{"formula": "Mn3Sr2As2O2", "sg": "I-4m2", "case": "with the lattice vectors of Ba2Mn3As2O2", "xc": "HSE", "remark": "doubtful", "computed E_gap [eV]": 0.3}
{"formula": "Zn5Hg2MgSe8", "sg": "P3m1", "case": "with the lattice vectors of MgHg2Zn5S8", "xc": "M06-2X", "computed E_gap [eV]": 4.2}